With r2SCAN+U+rVV10, we obtain for Cr3SeI4Cl3 (space group P3m1) an average partial charge on chromium by Bader partitioning of 1.37 e, an average partial charge on selenium by Bader partitioning of -0.66 e, an average partial charge on iodine by Bader partitioning of -0.40 e and an average partial charge on chlorine by Bader partitioning of -0.62 e. Calculations on PaK3Br6 (space group P2_1/c) with r2SCAN+rVV10 yield an energy above the ground-state hull of 54 meV atom⁻¹, a cohesive energy Ec of 3.66 eV/atom, a crystallographic density Dx of 3.81 g/cm³ and a formation energy with SOC of -1.787 eV/atom. Calculations on PtRh2V3 (space group Imma) with r2SCAN yield a ΔEf of -0.49 eV/atom. With r2SCAN+rVV10, we obtain for C12H11Br2CuN3 (space group P2_1) an opposite-spin valence band edge below the VBM of 0.02 eV and a spin splitting between the conduction band edges of 1.15 eV. With r2SCAN, we obtain for tungsten diarsenide (WAs2) (space group C2/m) an imaginary part of the interband dielectric function at 3 eV of 18 and an imaginary part of the interband dielectric function at 5 eV of 20. With r2SCAN+U, we obtain for RbCuFeP2O8 (space group P2_1/c) a single-crystal elastic constant C46 of -0.5 GPa. Calculations on Y10NiZn3 (space group P63/mmc) with r2SCAN yield a mean atomic volume of 26.7 Å³/atom. Calculations on SnAgLu (space group P-62m) with r2SCAN yield a ΔEf of -0.53 eV/atom. Calculations on Cu8Pt3 (space group C2/m) with r2SCAN yield a Drude plasma energy ħΩ_p of 5.40 eV, a root-mean-square Fermi velocity of 6.73 ×10⁵ m/s, a product of resistivity and mean free path of 12.2 ×10⁻¹⁶ Ω m², a ħω_p,min of 4.85 eV, a Drude plasma energy (maximum over directions) of 6.00 eV and a best-axis ρλ of 10.3 ×10⁻¹⁶ Ω m². Calculations on Ca3PuO6 (space group R-3) with r2SCAN yield a mean atomic volume of 15.0 Å³/atom. With r2SCAN, we obtain for Ce3RuSn6 (space group Cmcm) a distance between the nearest ruthenium and tin atoms of 2.62 Å, a minimum Sn–Sn interatomic distance of 2.96 Å and a distance between the nearest cerium and tin atoms of 3.24 Å. Calculations on CrPtO4 (space group I4_1md) with r2SCAN yield a density of states at the Fermi level of 0.31 per eV per atom.